DFT results

RPBE//r²SCAN+rVV10 run on α-AlF3(01-12) at its fivefold site, reaction AlBr* + F* + HBr(g) → AlBr2* + HF(g) at a top Al atom (originally bonded to 5 F), 1.92 nm² cell (remark: not checked against measurements; a state may be metastable) finished: reaction energy of ligand uptake = 0.91 eV
HISS run on oxygen vacancy with 2 incorporated hydrogen atoms near the interface of amorphous Al₂O₃ on amorphous InGa₃Zn₂O₈, 5.2 Å into the amorphous Al2O3 from interface 1 (remark: one site in one model; the passivant doesn't stay bonded at the defect; the same calculation in HSE06 missed its lab check) finished: (+4/+2) charge transition level above the VBM of amorphous InGa₃Zn₂O₈ = 2.90 eV
r²SCAN+rVV10 run on HfO₂ in the orthorhombic Pbcn structure with 3.12% Mg on the cation sublattice and 1.56% charge-compensating vacancies on the O sublattice, clamped to the polar phase's (001) plane at -2% biaxial strain, in its own lowest orientation, one quasi-random Hf31MgO63 cell (remark: not checked against measurements) finished: smallest of the three pseudocubic lattice parameters = 4.915 angstrom, intermediate pseudocubic lattice constant = 5.118 angstrom, longest edge of the pseudocubic cell = 5.717 angstrom
DFT-LDA run on B-substituted wurtzite AlN (8.33% of all cation sites) with neighboring c-plane cation layers filled one by one, stress-free, Al44B4N48 cell finished: open-circuit longitudinal sound velocity along the c axis = 11.16 km/s
r²SCAN-D4//ωB97X-D3(BJ) run on gas-phase formation of the bare Co⁺ ion via e⁻ + Co(C₂H₄) → Co⁺ + C₂H₄ + 2e⁻ (remark: not checked against measurements; a ground state's spin is unsure) finished: thermochemical threshold Eth(0 K) = 9.08 eV
rev-vdW-DF2 run on CH₃C(C)CH₂ adsorbate on the mixed molybdenum/nitrogen termination of beta-Mo₂N(001) (remark: this method missed its lab check) finished: formation energy relative to CH₄(g) and H₂(g) = 2.64 eV
PBE0-D3(BJ) run on gaseous La(hmds)3, hmds: bis(trimethylsilyl)amido finished: La-N bond length (central atom to ligand) = 2.337 angstrom, intrinsic atomic orbital (IAO) charge of the central La atom = 1.21 e, Bader charge of the central La atom = 2.10 e
r²SCAN on r²SCAN+rVV10 geometries run on α-cristobalite SiO2(101) with 2.4 OSiMe3 and 2.4 OH per nm², surface Si atom (bonded to 4 O; 4.3 Å below the surface's top heavy atom; one of 4 alike) (remark: one of several forms of this termination) finished: net Bader charge of the silicon atom in the ground state = 3.23 e, Bader charge on Si in the core-hole state, including the charge of the hole = 3.51 e, spread of the Si 2p3/2 initial-state shifts across like atoms (highest minus lowest) = 0.10 eV
ωB97M(2) with measured sublimation enthalpies run on the reaction Rh(cod)Cp(g) + 1/4 CH3CH2OH(g) → Rh(s) + cod(g) + CpH(g) + 1/4 CH2CO(g), cod: 1,5-cyclooctadiene (remark: the same calculation in ωB97M-V missed its lab check) finished: change in enthalpy on reaction, ΔH, at 298 K = 1.08 eV
r²SCAN-D4//PBE0-D3(BJ) run on gas-phase reaction AlH2(MeCp) → AlH + cyclo[C(CH3)CHCH2CHCH] (remark: the same calculation in ωB97M-V missed its lab check on main-group barriers; the saddle lies below the separated products; a bond opens before this saddle, over an unknown barrier) finished: single-step activation enthalpy at 298 K = 195.5 kJ mol⁻¹
RPBE+D4 run on Si substituting for Co at the coincidence interface of Si-terminated CoSi2(111) with two sheets of graphene, one antisite atom per 1.10 nm², matched at 3:7 surface cells, rotated by 10.9°, graphene strained by 0.1% and 0.1% (remark: the same calculation in r2SCAN missed its lab check; an idealized interface, with no sites tried inside the graphene) finished: Rice–Wang ΔW_sep per antisite atom, antisite on the CoSi₂ fracture surface (negative = embrittling) = 0.06 eV
DD-PBE0 on HSE06 geometries run on 4H-silicon carbide [P6₃mc, No. 186], pair made of N incorporated on the C sublattice and O incorporated on the C sublattice, 4H polytype, charge 0, spin 1/2, on the hexagonal site of C and the quasi-cubic site of C, about Cs symmetry, nucleus: Si with 4 C at 1.87 to 1.90 Å, 3.1 Å from the atom with the most spin, mean of 2 alike (remark: this charge is never the stable one) finished: spin density integrated over the atom's Voronoi cell = 0.011 electrons
r2SCAN meta-GGA run on ordered Hf₀.₅Zr₀.₅O₂ [Pc, No. 7], pair made of C incorporated on the O sublattice and F incorporated on the O sublattice, polar orthorhombic phase, Hf and Zr in alternate (001) planes, charge +1, on the O site with 2 Zr at 2.04 to 2.16 Å and 1 Hf at 2.13 Å and the O site with 2 Hf at 2.04 to 2.13 Å and 1 Zr at 2.17 Å finished: Zr Bader charge (one atom, 1.8 Å from the defect center) = 2.51 e, O Bader charge (one atom, 1.9 Å from the defect center) = -1.16 e, Zr Bader charge (one atom, 2.5 Å from the defect center) = 2.54 e, mean QTAIM charge q(O) of 2 atoms 2.6 Å from the centre of the defect = -1.33 e, Hf Bader charge (one atom, 2.7 Å from the defect center) = 2.66 e, Hf Bader charge (one atom, 2.9 Å from the defect center) = 2.67 e
scalar-relativistic Hartree-Fock run on isolated neutral F–Pb atom pair, lowest electronic state found, head-on collision, by centre-of-mass energy (remark: not checked against measurements; lacks spin-orbit coupling, which matters here) finished: turning-point distance for a collision energy of 1 eV = 1.614 angstrom, turning-point distance for a collision energy of 3 eV = 1.546 angstrom, turning-point distance for a collision energy of 10 eV = 1.409 angstrom, turning-point distance for a collision energy of 30 eV = 1.229 angstrom, turning-point distance for a collision energy of 100 eV = 0.983 angstrom
r²SCAN-D4//PBE0-D3(BJ) run on the gas-phase reaction BMe2(NHiPr) → BHMe2 + HN=CMe2 (remark: not checked against measurements) finished: heat of reaction at 298 K (ΔH, negative if exothermic) = 214.5 kJ mol⁻¹
RPBE//rev-vdW-DF2 run on CH₃C(CH₂)CH₃ on the Mo/Si-terminated (110) surface of tetragonal MoSi₂ (remark: the same calculation in rev-vdW-DF2 missed its lab check) finished: adsorption energy E_ads (negative = bound) = 0.16 eV, formation energy relative to CH₄(g) and H₂(g) = 3.83 eV
DD-RSH-CAM run on inverse spinel zinc orthostannate [P4₁22, No. 91], Ca incorporated on the Sn sublattice (remark: a charge may not be stable) finished: zero-phonon line for hole capture in charge state 0 = 2.40 eV, reorganization energy for hole capture by the q = 0 defect = 1.76 eV, average phonon energy ⟨ħω⟩ for hole trapping at a defect of charge 0 = 71 meV, lower-bound Huang-Rhys factor for capture of a hole by the defect with charge 0 = 24.8, classical activation energy for non-radiative capture of a hole by the defect with charge 0 = 0.06 eV
HSE06 on r²SCAN+rVV10 geometries run on vacancy-compensated Sr-doped Pca2₁ Hf₀.₅Zr₀.₅O₂, Sr on 3.12% of cation sites and vacancies on 1.56% of O sites, (111) film at -2% biaxial strain, one quasi-random Zr16Hf15SrO63 cell (remark: not checked against measurements) finished: calculated band-gap energy (counting any defect levels) = 5.2 eV
r²SCAN+rVV10 run on clean (111) surface of copper, band of the up-and-down vibration of H bonded to three Cu (one mode per cell) at the reacting site after the step EtSH → SEt* + H* (EtSH dissociates at a bond to H), 0.9 nm² cell (remark: not checked against measurements; the product may have lower forms) finished: IR intensity per cell with the field normal to the surface = 0.4 km/mol
PBEsol ΔSCF on r²SCAN+rVV10 geometries run on Al₂O₃ (amorphous, 7.2 surface OH per nm²), surface Al atom (bonded to 5 O, and to Cl of the adsorbate; 2.0 Å below the adsorbate-free surface's top heavy atom) beside intact adsorbed HfCl4, coverage 0.90 per nm² (remark: its lab check passed, but had no case like this; one small patch, and a learned potential made the glass; the surface is metastable, as it has a lower form; a bond of the surface opens) finished: aluminum 2p3/2 core-electron binding energy shift (ΔCEBE) from the same level in the substrate = 0.53 eV
r²SCAN+rVV10 run on O-covered TiN(111) (1 ML O in the sites the next N layer would occupy), 1/3 of the O carrying H, reaction O-H* + TiCl4 → O-TiCl3* + HCl, 0.93 nm² cell (remark: a structure isn't fully relaxed) finished: Bader charge on the reacting H atom in the transition state = 0.40 e, Bader charge on the reacting Ti atom in the transition state = 2.05 e, Bader charge on the reacting Cl atom in the transition state = -0.42 e
r²SCAN on HSE06 geometries run on diamond cubic silicon, N–vacancy pair, charge 0, spin 1/2, about Cs symmetry, nucleus: Si with 3 Si at 2.33 to 2.34 Å, with the most spin finished: spin density integrated over the atom's Voronoi cell = 0.527 electrons
ωB97M-V//ωB97X-D3(BJ) run on the gas-phase dissociation Ni(C2Me2)(CO)3 → Ni(C2Me2)(CO)2 + CO, C2Me2: 2-butyne (remark: not checked against measurements) finished: BDE(0 K) = 0.33 eV
HSE06 ΔSCF on r²SCAN geometries run on amorphous In-Ga-Zn-O (In:Ga:Zn = 2:1:1), O atom (of a hydroxyl; neighbours Ga at 1.95 Å (which has 4 O), Zn at 2.08 Å (4 O), Zn at 2.10 Å (5 O); H at 0.992 Å; 0.99 Å from the defect) at interstitial H (charge -1; as a hydroxyl; nearest metals Ga at 2.3 Å, Ga at 2.4 Å, Zn at 2.6 Å, Zn at 2.6 Å and Zn at 2.6 Å) (remark: a learned potential made the glass; it may ionize in a larger cell; metals trap two of the electrons, and in HSE06 such forms are almost never as stable as charge +1; without the cell's charged background, about 0.2 eV higher per unit of positive charge) finished: O 1s core-level shift (CLS) from the mean O binding energy in the pristine film = 1.51 eV
RPBE//rev-vdW-DF2 run on CCO adsorbed on the Ir(211) surface (remark: the same calculation in rev-vdW-DF2 missed its lab check) finished: formation energy taking CH₄(g), H₂O(g) and H₂(g) as reference states = 3.44 eV
rev-vdW-DF2 run on WOF₃* → WOF₂* + F* on the Si-terminated tetragonal WSi₂(112) surface (remark: this method missed its lab check; no saddle, as the path falls straight to the products; the top lies below the separated reactants or products) finished: E_max(proposed path) − E(adsorbed reactant) = -0.08 eV
PBEsol on rescaled r²SCAN geometries run on Al [Fm-3m], free-standing 0.69 nm thick (111) film, 3 atomic layers, 300 K, current along [1-21] (remark: not checked against measurements) finished: ballistic conductance per unit width G/W = 11.4 G₀/nm, Sharvin conductance per unit area = 1.27 ×10¹⁵ S/m², ballistic conductance per area normalized to the bulk value = 0.844, σ/σ_bulk (same constant τ) = 0.705
ωB97M-V/SMD//B3LYP-D4 run on the aqueous oxidation of the Ge-Si bond of GeH(SiH3)F-SiH3 (a cluster model of SiGe) by HO2⁻, 3 further explicit waters, etchant at 1 mol/L, multistep oxidation (remark: this method missed its lab check; the change with temperature is unreliable; ωB97M-V's barriers for Ge and SiGe are far above those from measured etch rates) finished: free energy of activation ΔG_act (80 °C, max. rise from reactants or any prior minimum, even off-path) = 41.9 kJ mol⁻¹, lg(k/s⁻¹) per bond from Eyring theory at 80 °C and c(etchant) = 1 mol/L = 6.7
HSE06 hybrid DFT run on H interstitial near the amorphous HfO₂/amorphous SiO₂ interface, 4.0 Å into the amorphous HfO2 from interface 2, bonded to 1 O at charge +1, bonded to 3 Hf at charge -1 (remark: one site in one model; a metastable level; the H stays a proton, with its electrons on the stack's own atoms; not converged with the cell's size; this method missed its lab check) finished: (+1/0) charge transition level above the VBM of amorphous HfO₂ = 5.01 eV, trap depth below the conduction band of amorphous HfO₂, +1/0 transition = 0.54 eV, (+1/0) charge transition level above the VBM of amorphous SiO₂ = 5.54 eV, trap depth below the conduction band of amorphous SiO₂, +1/0 transition = 1.93 eV
rev-vdW-DF2//r²SCAN+rVV10 run on AlMe3 adsorbed on GaN(0001), with H on three in four of the top Ga atoms, coverage 0.95 per nm², intact (remark: not checked against measurements; the slab has an unscreened polarization field; a bond of the surface opens) finished: adsorption energy with respect to half a free trimethylaluminum dimer = -0.84 eV
r²SCAN+rVV10 run on amorphous Si4O5N2, reaction Si-O + H2O → Si-OH + H-O of one molecule with one Si-O bond, at one 1.67 Å bond picked for a low product, with the attacked Si bonded to 3 O and 1 N, and the leaving O to 2 Si at an angle of 91° to the bond (remark: this method missed its lab check on reaction energies; a learned potential made the glass) finished: ΔEr with respect to the isolated gas molecule and the empty glass host (exothermic if < 0) = -1.21 eV
LAK on r²SCAN geometries run on amorphous Ga2O3, Ga atom (neighbours O at 1.81, 1.84, 1.86 and 1.95 Å; H at 1.94 Å; nearest metal Ga at 3.18 Å; 1.94 Å from the defect) at interstitial H (charge 0; as H on metal; nearest metals Ga at 1.8 Å, Ga at 1.9 Å, Ga at 2.4 Å, Ga at 2.9 Å and Ga at 3.0 Å) (remark: a learned potential made the glass; the structure isn't a minimum in HSE06; this form is never the stable one in HSE06) finished: s-orbital spin population in the atom's PAW sphere = -0.003 electrons, np↑ − np↓ within the atomic PAW sphere = -0.004 electrons, on-site d spin population (PAW sphere) = 0.005 electrons